Computed values

| compound | space group | case | method | density of states within about 0.4 eV of the Fermi level [states/eV per atom] |
|---|---|---|---|---|
| GaAgSr$_2$ | P2$_1$/m, #11 | Na on the Sr site (next to 4 Ag and 3 Ga), sublattice concentration 1/16 | r2SCAN+SOC | 0.652 |
| In$_4$SbTe$_3$ | I4/mmm, #139 | - | r2SCAN+D3(BJ)-ATM+SOC | 0.340 |